Calculated properties

Formula	Space group	Theory	Result
Ca2 K2 P1 Sb1	P4mm, #99	r²SCAN+rVV10 shifted to the HSE06 gap	refractive index at long wavelengths 2.40; electronic permittivity 5.76; refractive index at 589 nm 2.79; birefringence at long wavelengths 0.016; birefringence at 589 nm 0.020; onset of direct absorption at 1 per μm 2.31 eV
ZnMn3O7·3H2O	R-3	r²SCAN+U+rVV10 shifted to the HSE06 gap	refractive index at long wavelengths 2.13; electronic permittivity 4.56; refractive index at 589 nm 2.22; birefringence at long wavelengths 0.219; birefringence at 589 nm 0.256; Abbe number 17
Ca4SbAsO	I4mm	r²SCAN shifted to the HSE06 gap	refractive index at long wavelengths 2.66; electronic permittivity 7.09; refractive index at 589 nm 3.16; birefringence at long wavelengths 0.052; birefringence at 589 nm 0.324; onset of direct absorption at 1 per μm 2.05 eV
C15H12AgN3O3S	P-1	r²SCAN+rVV10 shifted to the HSE06 gap	refractive index at long wavelengths 1.88; electronic permittivity 3.53; refractive index at 589 nm 1.95; birefringence at long wavelengths 0.310; birefringence at 589 nm 0.372; Abbe number 17
double perovskite La2MgSnO6	-	r²SCAN shifted to the HSE06 gap	refractive index at long wavelengths 1.99; electronic permittivity 3.96; refractive index at 589 nm 2.02; birefringence at long wavelengths 0.028; birefringence at 589 nm 0.030; Abbe number 43
C18H24N2O4Pd	P-1, #2	r²SCAN+rVV10 shifted to the HSE06 gap	refractive index at long wavelengths 1.72; electronic permittivity 2.97; refractive index at 589 nm 1.76; birefringence at long wavelengths 0.174; birefringence at 589 nm 0.187; Abbe number 31
Cr1 F6 K1 Sr1	P-31c, #163	r²SCAN+U shifted to the HSE06 gap	refractive index at long wavelengths 1.42; electronic permittivity 2.03; refractive index at 589 nm 1.43; birefringence at long wavelengths 0.026; birefringence at 589 nm 0.027; Abbe number 81
Ag1 Cr1 O4	C2/m, #12	r²SCAN+rVV10 shifted to the HSE06 gap	refractive index at long wavelengths 2.47; electronic permittivity 6.09; refractive index at 589 nm 2.80; birefringence at long wavelengths 0.620; birefringence at 589 nm 1.481; onset of direct absorption at 1 per μm 1.99 eV
RbNiRuCl6	P312	r²SCAN+U+rVV10 shifted to the HSE06 gap	refractive index at long wavelengths 1.84; electronic permittivity 3.39; refractive index at 589 nm 1.94; birefringence at long wavelengths 0.091; birefringence at 589 nm 0.163; onset of direct absorption at 1 per μm 2.22 eV
C14H13N5O5	P-1, #2	r²SCAN+rVV10 shifted to the HSE06 gap	refractive index at long wavelengths 1.91; electronic permittivity 3.65; refractive index at 589 nm 2.18; birefringence at long wavelengths 0.805; birefringence at 589 nm 1.369; onset of direct absorption at 1 per μm 2.62 eV
Bi4 P6 S18	P21/c, #14	r²SCAN+rVV10 shifted to the HSE06 gap	refractive index at long wavelengths 2.73; electronic permittivity 7.43; refractive index at 589 nm 2.98; birefringence at long wavelengths 0.172; birefringence at 589 nm 0.227; onset of direct absorption at 1 per μm 2.78 eV
La1 O4 Rb2 Sm1	P2/m, #10	r²SCAN shifted to the HSE06 gap	refractive index at long wavelengths 1.85; electronic permittivity 3.42; refractive index at 589 nm 1.88; birefringence at long wavelengths 0.080; birefringence at 589 nm 0.086; Abbe number 37
Lu2PoO2	I4/mmm	r²SCAN shifted to the HSE06 gap	refractive index at long wavelengths 2.78; electronic permittivity 7.74; refractive index at 589 nm 3.23; birefringence at long wavelengths 0.413; birefringence at 589 nm 0.859; onset of direct absorption at 1 per μm 2.18 eV
C17H13FO2	P-1	r²SCAN+rVV10 shifted to the HSE06 gap	refractive index at long wavelengths 1.86; electronic permittivity 3.47; refractive index at 589 nm 1.95; birefringence at long wavelengths 0.405; birefringence at 589 nm 0.493; Abbe number 12
Cu1 O1 S1 Sc1	R-3m, #166	r²SCAN shifted to the HSE06 gap	refractive index at long wavelengths 2.66; electronic permittivity 7.09; refractive index at 589 nm 2.88; birefringence at long wavelengths 0.154; birefringence at 589 nm 0.185; onset of direct absorption at 1 per μm 2.83 eV
Na1 Rb1 Te2 Zn1	C2/c, #15	r²SCAN+rVV10 shifted to the HSE06 gap	refractive index at long wavelengths 2.24; electronic permittivity 5.04; refractive index at 589 nm 2.42; birefringence at long wavelengths 0.114; birefringence at 589 nm 0.117; onset of direct absorption at 1 per μm 2.79 eV
Ag3 C6 Cd1 N6 Rb1	P312, #149	r²SCAN shifted to the HSE06 gap	refractive index at long wavelengths 1.72; electronic permittivity 2.94; refractive index at 589 nm 1.76; birefringence at long wavelengths 0.115; birefringence at 589 nm 0.101; Abbe number 20
LiMn2TiO6	P1	r²SCAN+U shifted to the HSE06 gap	refractive index at long wavelengths 2.47; electronic permittivity 6.11; refractive index at 589 nm 2.76; birefringence at long wavelengths 0.117; birefringence at 589 nm 0.209; onset of direct absorption at 1 per μm 1.90 eV
Cr3 Na3 Ni1 S8	R-3m, #166	r²SCAN shifted to the HSE06 gap	refractive index at long wavelengths 2.93; electronic permittivity 8.57; refractive index at 589 nm 2.82; birefringence at long wavelengths 0.598; birefringence at 589 nm 0.472; onset of direct absorption at 1 per μm 1.21 eV
Fr2Mg2Po3	C2/m	r²SCAN shifted to the HSE06 gap + spin-orbit coupling	refractive index at long wavelengths 2.45; electronic permittivity 5.98; refractive index at 589 nm 2.68; birefringence at long wavelengths 0.030; birefringence at 589 nm 0.076; onset of direct absorption at 1 per μm 1.25 eV
Br4 Dy1 Gd1 H2	P-6m2, #187	r²SCAN+rVV10 shifted to the HSE06 gap	refractive index at long wavelengths 2.03; electronic permittivity 4.12; refractive index at 589 nm 2.08; birefringence at long wavelengths 0.065; birefringence at 589 nm 0.075; Abbe number 31
LuSeBr	Pmmn	r²SCAN+rVV10 shifted to the HSE06 gap	refractive index at long wavelengths 2.24; electronic permittivity 5.02; refractive index at 589 nm 2.35; birefringence at long wavelengths 0.180; birefringence at 589 nm 0.241; Abbe number 15
Mg3 O6 W1	P21/c, #14	r²SCAN shifted to the HSE06 gap	refractive index at long wavelengths 2.05; electronic permittivity 4.20; refractive index at 589 nm 2.11; birefringence at long wavelengths 0.060; birefringence at 589 nm 0.071; Abbe number 24
C3H10HgI3N	P21/c, #14	r²SCAN+rVV10 shifted to the HSE06 gap	refractive index at long wavelengths 1.92; electronic permittivity 3.68; refractive index at 589 nm 2.02; birefringence at long wavelengths 0.151; birefringence at 589 nm 0.212; Abbe number 10
C12H12Cl2N2O4S	P-1, #2	r²SCAN+rVV10 shifted to the HSE06 gap	refractive index at long wavelengths 1.79; electronic permittivity 3.22; refractive index at 589 nm 1.84; birefringence at long wavelengths 0.290; birefringence at 589 nm 0.334; Abbe number 23
Na2 O7 Sb4	C2/c, #15	r²SCAN shifted to the HSE06 gap	refractive index at long wavelengths 1.94; electronic permittivity 3.76; refractive index at 589 nm 2.00; birefringence at long wavelengths 0.093; birefringence at 589 nm 0.104; Abbe number 20
C8H17N3O5	P21, #4	r²SCAN+rVV10 shifted to the HSE06 gap	refractive index at long wavelengths 1.57; electronic permittivity 2.48; refractive index at 589 nm 1.59; birefringence at long wavelengths 0.062; birefringence at 589 nm 0.065; Abbe number 59
Cl6 Cs4 Pb1	R-3c, #167	r²SCAN+rVV10 shifted to the HSE06 gap	refractive index at long wavelengths 1.72; electronic permittivity 2.95; refractive index at 589 nm 1.75; birefringence at long wavelengths 0.010; birefringence at 589 nm 0.011; Abbe number 31
PuO2Cl2	Pnma	r²SCAN shifted to the HSE06 gap	refractive index at long wavelengths 2.05; electronic permittivity 4.21; refractive index at 589 nm 2.27; birefringence at long wavelengths 0.188; birefringence at 589 nm 0.425; onset of direct absorption at 1 per μm 2.48 eV
Np1 S1 Se2	P21/m, #11	r²SCAN+rVV10 shifted to the HSE06 gap	refractive index at long wavelengths 2.93; electronic permittivity 8.57; refractive index at 589 nm 3.32; birefringence at long wavelengths 0.634; birefringence at 589 nm 0.435; onset of direct absorption at 1 per μm 1.33 eV
Cl1 Np1 S2 Tl1	P21/m, #11	r²SCAN+rVV10 shifted to the HSE06 gap	refractive index at long wavelengths 2.37; electronic permittivity 5.63; refractive index at 589 nm 2.61; birefringence at long wavelengths 0.227; birefringence at 589 nm 0.323; onset of direct absorption at 1 per μm 2.20 eV
CsCuMnSe2	Cmme	r²SCAN+rVV10 shifted to the HSE06 gap	refractive index at long wavelengths 2.29; electronic permittivity 5.22; refractive index at 589 nm 2.43; birefringence at long wavelengths 0.116; birefringence at 589 nm 0.183; Abbe number 10